Compound	Symmetry	System	Method	ΔE_sub [eV]
Ca2ScRh7P3	I-4m2	Ti_Ca, 1 in 4	r2SCAN	0.87